DFT results

bare monoclinic HfO2(-111), C atom (in C11H10Co2O5; bonded to O and Co, and to Hf of the surface) of the adsorbed product of the step CCTBA → CO* + C11H10Co2O5* (CCTBA dissociates at its Co-C bond), coverage 0.76 per nm² / r²SCAN ΔSCF on r²SCAN+rVV10 geometries (remark: its lab check passed, but had no case like this; the product may have lower forms; less sure, as electrons probably drifted into a level that the hole pulls down) / core-level C 1s binding energy (from the vacuum level of the adsorbate-free surface, calibrated to one measured line) 292.32 eV
non-crystalline In-Ga oxide of metal composition In:Ga = 3:1, O atom (bonded to 2 In and 1 Ga; 2.28 Å from the defect) at an O vacancy (charge +2; the missing O was bonded to 3 In and 1 Ga; nearest metals In at 2.0 Å, In at 2.0 Å, Ga at 2.2 Å, In at 2.6 Å and Ga at 3.7 Å) / LAK on r²SCAN geometries (remark: such values missed their lab check; a learned potential made the glass) / quadrupole coupling C_Q of ¹⁷O 5.82 MHz
TiB₂ (titanium diboride) (P6/mmm, no. 191), germanium at an interstitial site (Geᵢ) / RPBE on r²SCAN geometries (remark: not checked against measurements; may not be converged with the cell's size; it pushes an atom of B off its site) / solution energy (against bulk Ge) 9.53 eV
hydroxyl-covered hexagonal La₂O₃(0001) bearing 10.0 OH groups per square nanometer, surface O atom (bonded to H and 2 La; accepting an H bond from O, donating an H bond to O; 0.4 Å below the adsorbate-free surface's top heavy atom) beside the adsorbed product of the step OH* + H2O2 → OOH* + H2O, coverage 0.83 per nm² / HSE06 ΔSCF on r²SCAN+rVV10 geometries (remark: its lab check passed, but had no case like this; one of several forms of this termination; the surface is metastable, as it has a lower form; the substrate's O line converged slowly; the product may have lower forms; a little less sure, as it converged slowly) / core-level O 1s binding-energy shift (relative to the substrate's own line) 2.37 eV
reaction [Hg(C₅H₇O₂)(H₂O)₃]⁺ ⇌ [Hg(C₅H₇O₂)(OH)(H₂O)] + H₂O + H⁺ in aqueous solution, ligand, in any protonation state: acetylacetonate / ωB97M-V/SMD//B3LYP-D4 with 12 explicit outer waters (remark: this method missed its lab check; the method's mean absolute error on like measurements is 1.6 log units) / pKa at 25 °C 4.4 / standard Gibbs energy of reaction at 25 °C 25.1 kJ/mol
amorphous Ga-Zn oxide (Ga:Zn = 5:1), O atom (neighbours Ga at 1.84 Å (which has 3 O), Ga at 1.86 Å (4 O), Zn at 1.87 Å (4 O); 2.96 Å from the defect) at an O vacancy (charge 0; the missing O was bonded to 3 Ga; nearest metals Ga at 1.5 Å, Ga at 1.6 Å, Ga at 2.2 Å, Ga at 3.4 Å and Ga at 3.7 Å), 1 eV broadening, energy scale calibrated to ZnO's measured peak / LAK with a full core hole on r²SCAN geometries (remark: such values missed their lab check; a learned potential made the glass) / onset of the O K-edge absorption (where the cross-section reaches 0.25 Mb) 532.80 eV / centroid of the O K-edge absorption (over 528 to 548 eV) 538.80 eV / peak energy of the O K-edge absorption (1st of 2 peaks) 535.1 eV / peak energy of the O K-edge absorption (2nd of 2 peaks) 537.0 eV
Si-Si scission by F⁻(aq) (Si model cluster: Si(SiH₃)F₂-SiH₃), 2 further explicit waters, etchant at 1 mol/L, associative path / PBE0-D3(BJ)/SMD//B3LYP-D4 (remark: this method missed its lab check) / Gibbs energy barrier at 25 °C (largest rise from the reactants or any minimum reached first) 63.6 kJ/mol / log10 of the Eyring rate per bond in s⁻¹ (25 °C, 1 mol/L of etchant) 1.7
Zn2SnO4 (P4122) with F on 6.25% of the O sites (3.1×10²¹ cm⁻³), periodic array of neutral dopants, site beside 3 Zn and 1 Sn, at the undoped r2SCAN lattice, site symmetry 1, no spin-orbit coupling / HSE06 on r²SCAN geometries (remark: not checked against measurements; another form is close in energy, and other methods may prefer it) / Fermi level above the conduction band edge (undoped host with as many electrons in rigid bands) 1.938 eV / density of states at the Fermi level (undoped host with as many electrons in rigid bands) 3.4e+21 per eV per cm³
the reaction Si3H8* → SiH3SiH2* + SiH3* on Si-terminated tetragonal MoSi2(112) precovered with 1.8 C6H6 per nm², 1.65 nm² cell / harmonic transition-state theory on RPBE//rev-vdW-DF2 (remark: an adsorbed state may be short-lived; only an estimate, as no saddle converged) / log10 of the backward rate constant in s⁻¹ (300 °C, per site at unit coverages) -0.9
V₂N (divanadium nitride) (P3̄1m, no. 162), iron-on-vanadium substitution (Fe_V) / RPBE on r²SCAN geometries (remark: not checked against measurements) / solution energy (against bulk Fe and bulk V) 1.64 eV
argutite (germania), aluminum–vacancy complex (Al_Ge–v_O), charge 0, spin 1/2, about C2v symmetry / HSE06 (remark: this charge is never the stable one) / net spin on all the Al atoms 0.04 electrons / net spin on all the Ge atoms 0.53 electrons / net spin on all the O atoms 0.44 electrons
bare Mo(110), band of the C-C stretch of CH bonded to two C and Ru (the lower in wavenumber of 2 such; one mode per cell) at the reacting site after the step RuCp2 → Ru(C5H5)* + C5H5*, 1.1 nm² cell / rev-vdW-DF2 (remark: not checked against measurements; the product may have lower forms) / infrared intensity (per cell, field normal to the surface) 2.4 km/mol
amorphous phase of In-Ga-Zn-O with 10:1:1 cation stoichiometry, O atom (bonded to 3 In and 1 Zn at 1.91 to 2.50 Å), defect-free, quenched sample 7 / HSE06 on r²SCAN geometries (remark: such values missed their lab check; a learned potential made the glass) / quadrupole coupling C_Q of ¹⁷O 2.09 MHz
elementary step SiH₃CH₃* → CH₃* + SiH₃* on CoSi(100) (Co/Si termination) precovered with 8.5 Cl per nm², 1.17 nm² cell / rev-vdW-DF2 (remark: this method missed its lab check on clean surfaces' barriers; the saddle has no imaginary mode on a rigid slab; the layer rearranges into a higher form than its reference, and a lower one may exist; it binds differently on the clean surface; the clean surface's value is doubtful) / energy of the transition state less that on the clean surface, both relative to the gas 2.81 eV
rutile (titanium dioxide), ruthenium-on-titanium substitution (Ru_Ti), charge +1, spin 3/2, about D2h symmetry, nucleus: O with 1 Ru at 1.93 Å and 2 Ti at 2.00 to 2.02 Å, 1.93 Å from the atom with the most spin, mean of 4 alike / HSE06 / isotropic ¹⁷O hyperfine coupling a -3.67 MHz / axial ¹⁷O hyperfine coupling b (A∥ = a + 2b) 4.92 MHz / quadrupole coupling eQVzz/h of ¹⁷O -3.62 MHz / field-gradient asymmetry η 0.74 / net spin on the atom (in its Voronoi cell) 0.155 electrons / net s spin on the atom (in its PAW sphere) 0.002 electrons
corundum (aluminum oxide), tantalum at an interstitial site (Taᵢ), net spin 2 μB at charge -1 and 1 μB at charge -2, in a metastable form at charge -2 / r²SCAN (remark: one charge is never the lowest (negative U); the spin is unsure; such values missed their lab check) / emission width at 0 K (hole capture at charge -2) 0.65 eV
α-cristobalite SiO₂(101) terminated by 4.9 non-geminal single silanol groups per nm², reaction O-Cu(dmap)* + H2 → O-CuH* + Hdmap (co-reactant's ligand exchange; following O-H* + Cu(dmap)2 → O-Cu(dmap)* + Hdmap; the grafted Cu is bonded to one O and one OH of the surface; dmap = 1-dimethylamino-2-propoxo), 1.63 nm² cell / HSE06-D3(BJ)//r²SCAN+rVV10 (remark: not checked against measurements; the reference surface relaxed to a lower form) / adsorption energy before reaction (negative if bound) -0.07 eV / reaction energy (from the separated reactants to the separated products) 1.84 eV / reaction energy (from the separated reactants to the adsorbed products, before desorption) 0.30 eV / desorption energy of the gaseous product 1.54 eV
InGaZnO₄ (IGZO) (P2/m, no. 10), aluminum–vacancy complex (Al_Ga–v_Ga), with its cations ordered, net spin 1 μB at charge -2 and 0 μB at charge -3, in a metastable form at charge -3 / HISS (remark: the carrier changes its orbital on the way; from an extrapolated curve; such barriers missed their lab check, and real ones can be far lower) / classical capture barrier from the configuration-coordinate curves (hole capture at charge -3) 0.11 eV
Mg cluster with 4 atoms on θ-TaN(0001), the next N sites being fully occupied by NH, lowest form found, unreacted with the surface / PBEsol (remark: the same calculation in r2SCAN+rVV10 missed its lab check; rests on an intact structure that is metastable against reacting with the surface; an idealized termination) / binding energy per atom against isolated adatoms (positive if bound) -0.25 eV / energy to detach one atom as an isolated adatom -0.52 eV / energy per atom relative to the bulk metal 0.27 eV / binding energy per atom against free atoms (positive if bound) 1.44 eV / energy to split into adsorbed clusters of 2 and 2 atoms -0.83 eV
freestanding (001)-oriented ZrO₂ thin film 6 cation layers thick, cut from the ferroelectric orthorhombic Pca2_1 phase, polar axis c, with 1 NH3 taken up on each face per 27 Å² cell, faces named by its polarization as cut / HSE06 on r²SCAN+rVV10 geometries (remark: not checked against measurements; the film left that phase as it relaxed, and what it became depends on the search; rough, as the bare film leaves this phase) / energy change from the bare film (per NH3 taken up, negative if favorable) -0.856 eV
BaTiO₃-based perovskite alloy with 1 Mg on the Ti sublattice and 2 La on the Ba sublattice per 8 formula units, lowest arrangement found, stress-free, space group Cm, pseudocubic axes a ≤ b ≤ c / PBEsol on r²SCAN+rVV10 geometries (remark: not checked against measurements) / mean Born effective charge of Ba along a 2.80 e / mean Born effective charge of Ba along b 2.85 e / mean Born effective charge of Ba along c 2.85 e / mean Born effective charge of La along a 4.44 e / mean Born effective charge of La along b 4.19 e / mean Born effective charge of La along c 4.19 e
the reaction NiCp(NO)* → Ni(cyclo[CCHCHCHCH])(NO)* + H* on Si-terminated NiSi2(111) precovered with 5.2 CH3 per nm², 1.15 nm² cell / RPBE//rev-vdW-DF2 (remark: the reactant is unbound in this method, so this means little) / activation barrier from the adsorbed reactant 1.31 eV
TaSi2 (P6222), Hf migration by the vacancy mechanism, on Ta's site, paired with a vacancy of Ta / PBEsol on r²SCAN geometries (remark: not checked against measurements; an upper bound; activation energies built on it missed their lab check) / migration barrier (along [001]) 5.69 eV / upper bound on the migration barrier (in all three dimensions) 5.70 eV / top of the highest hop in which the guest moves (above the lowest guest-vacancy pair) 4.90 eV
elementary step N₂H₄* + O* ⟶ NH₂NH* + OH* on O-precovered Ru(101̄5) at 8.9 O per nm², 1.35 nm² cell / harmonic transition-state theory on r²SCAN+rVV10//rev-vdW-DF2 (remark: the same calculation in rev-vdW-DF2 missed its lab check on clean surfaces' barriers; the layer rearranges into a higher form than its reference, and a lower one may exist; the search may have missed a lower arrangement of the layer) / log10 of the forward rate constant in s⁻¹ (200 °C, per site at unit coverages) 7.5 / log10 of the forward rate constant in s⁻¹ (300 °C, per site at unit coverages) 8.3 / log10 of the forward rate constant in s⁻¹ (400 °C, per site at unit coverages) 9.0 / log10 of the backward rate constant in s⁻¹ (300 °C, per site at unit coverages) 8.9